monoclinic RbNaZn3O4 in Cm / r2SCAN / average volume per atom: 13.7 Å³/atom
rhombohedral ZrTiC2 in R-3m / r2SCAN / average volume per atom: 11.6 Å³/atom
monoclinic Li4TaO5 in C2/m / r2SCAN+rVV10 / average volume per atom: 9.1 Å³/atom
rhombohedral MnFe3Si4 in R3 / r2SCAN / average volume per atom: 11.1 Å³/atom